{"formula": "LiLuMnO3", "sg": "Cmcm", "xc": "r2SCAN+U", "Lu 5d PDOS per atom integrated over occupied states": 1.2, "band center ε_5d − E_VBM of occupied Lu states [eV]": -3.56, "Lu 4f PDOS per atom integrated over occupied states": 14, "band center ε_4f − E_VBM of occupied Lu states [eV]": -3.65, "Mn 3d PDOS per atom integrated over occupied states": 5.2, "band center ε_3d − E_VBM of occupied Mn states [eV]": -2.63}
{"formula": "NH4HCO3", "sg": "Pccn", "xc": "r2SCAN+rVV10", "N 2p PDOS per atom integrated over occupied states": 4.2, "band center ε_2p − E_VBM of occupied N states [eV]": -6.64}